formula, symmetry, system, theory, remark, electronic density of states near the Fermi level (within about 0.2 eV) [states/eV per atom]
hexagonal close-packed Ba, -, "(0001)-oriented surface, d_slab = 3.6 Å", MS-PBEl, -, 4.734
Ag2In2Sn, #127, "(1 0 1)-oriented surface, d_slab = 9.1 Å", r2SCAN+SOC, doubtful, 0.360